First-principles data

We ran LAK on r2SCAN geometries on a Zn atom (bonded to 4 O; 3.36 Å from the defect) at interstitial H (charge -1; as H on metal; nearest metals In at 1.8 Å, Zn at 2.5 Å, Zn at 2.6 Å, Zn at 2.7 Å and Zn at 3.2 Å) in amorphous In-Zn oxide (In:Zn = 1:3) (remark: such values missed their lab check; a learned potential made the glass; usually not the lowest form at this charge) and found that its quadrupole coupling C_Q of ⁶⁷Zn is -15.9 MHz.
We ran rev-vdW-DF2 on r2SCAN+rVV10 geometries on one triplet O2 molecule in non-crystalline As<sub>2</sub>Se<sub>3</sub> (remark: not checked against measurements; a learned potential made the glass; the search can miss sites where the gas takes an electron or reacts) and found that its solution energy at the lowest site (from the free gas, negative if bound, median over 5 cells) is -0.17 eV.
When an O atom (bonded to 4 In; 2.81 Å from the defect) at interstitial H (charge -1; as H on metal; nearest metals In at 1.8 Å, In at 2.3 Å, In at 2.5 Å, In at 3.1 Å and In at 3.1 Å) in In-Zn-O in the amorphous phase (In:Zn at. ratio 5:1) is calculated with HSE06 on r2SCAN geometries (remark: such values missed their lab check; a learned potential made the glass; usually not the lowest form at this charge; includes a lasting rearrangement of the glass; the sign means little, as η is near 1), the quadrupole coupling C_Q of ¹⁷O is 2.53 MHz.
We ran PBEsol at r2SCAN's lattice on a F dopant on a N site complexed with a Be dopant on a Ga site (FN–BeGa) in wurtzite gallium mononitride in #186 (charge +1, Cs symmetry, local vibrational mode: the 3rd highest of 5, in a phonon gap) (remark: its lab check passed, but had no case like this) and found that its harmonic wavenumber is 450 cm-1.
When an ordered monolayer of the carboxylic acid C12H22O2 (R-COOH → RCOO* + ½ H2, R = undec-10-enyl) on bare NiAl(110) surface (4.33 molecules per nm², 1 per cell) is calculated with BEEF-vdW on rev-vdW-DF2 geometries (remark: not checked against measurements), the reaction energy per molecule (from the uncoated surface and the gas, negative if favourable) is -2.12 eV and the work function of the uncoated surface is 4.93 eV.
When an O atom (bonded to 1 In and 3 Ga; 3.23 Å from the defect) at interstitial H (charge +1; as a hydroxyl; nearest metals In at 2.6 Å, Ga at 2.6 Å, Ga at 2.7 Å, In at 2.9 Å and In at 2.9 Å) in In-Ga-O in the amorphous phase (In:Ga at. ratio 3:1) is calculated with LAK on r2SCAN geometries (remark: such values missed their lab check; a learned potential made the glass; the sign means little, as η is near 1), the quadrupole coupling C_Q of ¹⁷O is -2.04 MHz.
We ran r2SCAN on a Ta dopant on a Ni site (TaNi) in nickel disilicide in #225 (remark: not checked against measurements) and found that its solution energy (against bulk Ta and bulk Ni) is 3.01 eV.
When a slab model of the antipolar orthorhombic Pbca ZrO<sub>2</sub> (100) surface (free-standing, 6 cation layers) (indexed on a 10.1 × 5.3 × 5.1 Å cell, with 1 × (O added as a peroxide) on each face per 27 Å² cell) is calculated with LDA on r2SCAN+rVV10 geometries (remark: not checked against measurements; the bare film is only metastable), the energy change from the bare film (per O added as a peroxide, taking up O2, negative if favorable) is -0.007 eV.
When interstitial Li in MgAl2O4 spinel in Fd-3m (in the growth that favours it most, with chemical potentials relative to the elements of -0.65 eV for Li) is calculated with r2SCAN with HSE06 band edges + a hydrogenic model with r2SCAN's band mass (remark: a lower state may be missing; not checked against measurements), the formation energy with Fermi level at valence band top (charge 0) is 4.51 eV.
When Pd diffusion via vacancies in platinum dialuminide in #225 (on Al's site, paired with a vacancy of Al, rich limits set by the pure elements or spontaneous vacancies, ignoring other compounds) is calculated with PBEsol on r2SCAN geometries (remark: the same calculation in r2SCAN missed its lab check; diffusion in real samples may be far faster), the activation energy of diffusion with equilibrium vacancies (Pt-rich) is 2.13 eV and the activation energy of diffusion with equilibrium vacancies (Al-rich) is 3.43 eV.
When silicon(IV) oxide in #152 (α-quartz structure, in tension along [2-1-10], other stresses relaxed) is calculated with r2SCAN (remark: past the first instability in r2SCAN), the transverse strain (perpendicular to the load and to [01-10], at 27.5% tensile strain) is -10.9 %.
When the F⁻-assisted reaction Si(OSiH<sub>3</sub>)<sub>3</sub>-OH + H2O (aq, Si-O cleavage, SiO<sub>2</sub> cluster model) (3 further explicit waters, etchant at 1 mol/L, associative path) is calculated with r2SCAN-D4/SMD//B3LYP-D4 (remark: this method missed its lab check), the Gibbs energy barrier at 25 °C (largest rise from the reactants or any minimum reached first) is 58.2 kJ/mol and the log10 of the Eyring rate per bond in s⁻¹ (25 °C, 1 mol/L of etchant) is 2.6.
When C substituted for Si at the coincidence interface of tetragonal MoSi<sub>2</sub>(110) and the TiN(001) surface (most stable site, one solute atom per 1.06 nm², matched at 6:12 surface cells, rotated by 1.7°, TiN strained by 2.7% and -3.8%) is calculated with r2SCAN (remark: an idealized interface, with no sites tried inside the TiN), the shortest C-Si distance from the solute is 1.85 Å, the shortest C-Ti distance from the solute is 2.07 Å, the shortest C-Mo distance from the solute is 2.16 Å, the Bader charge of the C solute is -1.86 e and the Voronoi volume of the C solute is 11.3 Å³.
When a free film of α-PbO2-type (Pbcn) TiO2 (with water at a chemical potential of -1.0 eV from a free molecule's energy at 0 K, from bulk and surface energies alone) is calculated with r2SCAN on r2SCAN+rVV10 geometries (remark: the same calculation in r2SCAN+rVV10 missed its lab check; probably wrong, as the bulk phases come out in the wrong order), the thickness above which it is more stable than the rutile (P42/mnm) phase (at that phase's density) is 3.1 nm.
When the monocation [Y(H<sub>2</sub>PO<sub>4</sub>)<sub>2</sub>(H<sub>2</sub>O)<sub>6</sub>]⁺ in water solution (square antiprismatic, singlet, ligand bound by 2 phosphoryl O, protonated at phosphoryl O ×4; ligand, in any protonation state: phosphate) is calculated with B3LYP-D4/C-PCM with no outer waters, the shortest bond length from Y to the ligand's phosphoryl O is 2.305 Å, the longest bond length from Y to the ligand's phosphoryl O is 2.341 Å, the shortest bond length from Y to water is 2.400 Å and the longest bond length from Y to water is 2.435 Å.
We ran r2SCAN on a Ga atom (bonded to 4 O; 3.96 Å from the defect) at interstitial H (charge -1; as H on metal; nearest metals Zn at 1.6 Å, Ga at 1.7 Å, Zn at 3.0 Å, Ga at 3.2 Å and In at 3.3 Å) in melt-quenched amorphous InGaZnO<sub>4</sub> (quench rate 3 K/ps) (remark: not checked against measurements; a learned potential made the glass; usually not the lowest form at this charge; without the cell's charged background, about 0.2 eV higher per unit of positive charge; with the core hole its sign may differ) and found that its initial-state Ga 1s binding-energy shift (relative to its element's mean in the defect-free film) is 0.02 eV and its initial-state Ga 1s binding-energy shift (relative to the same atom without the defect) is 0.04 eV.